According to r2SCAN+rVV10, the reaction PH3(g) → PH2* + H* (dissociative adsorption) at the two atoms of one dimer (bare Ge and bare Ge) on bare silicon (001) wafer surface, 2×1 reconstructed (lateral cell area of 2.36 nm²) has a product-state bond length of the newly formed P–Ge bond of 2.33 Å and a product-state bond length of the newly formed H–Ge bond of 1.53 Å.